Calculated properties

AbC AbC-stacked parallel CdCl$_{2}$-on-HfSe$_{2}$ heterobilayer, stacking written from the bottom layer up, anion sites capitalized, lattice mismatch fully accommodated by strain by HSE06 on r2SCAN+rVV10 geometries (remark: not checked against measurements) => VBM at Γ relative to the vacuum level above -6.105 eV, layer-projected weight of the valence band maximum (VBM) on layer 1 from the bottom 100 %, layer-projected weight of the valence band maximum (VBM) on layer 2 from the bottom 0.00 %, M-point conduction-band minimum (CBM) measured from the upper-surface vacuum level -4.744 eV, layer 1 contribution to the CBM (layers counted from the bottom) 100 %, layer 2 contribution to the CBM (layers counted from the bottom) 0.00 %